Computed values

[r²SCAN+rVV10] amorphous SiO2 (low density), one H2O molecule, at one cell's bottleneck, in a ring of 9 Si and 9 O atoms, centred 2.33 Å from the nearest atom of the undisturbed glass, closest contact H to O 1.86 Å (remark: the glass is a bond-switching model): length of the hop over the barrier = 3.1 Å, largest net move of an atom of the glass in the hop over the barrier = 0.4 Å, barrier of that single hop from its shallower side (at coarser settings) = 0.32 eV, barrier of that single hop from its deeper side (at coarser settings) = 0.41 eV